r²SCAN (on a learned potential's structures, which DFT didn't relax again where its forces were small, with any size correction from that potential's own relaxations) gives NaTbO2 (space group I4_1/amd, no. 141) an Em (Cu_i, lowest-barrier path) of 0.561 eV.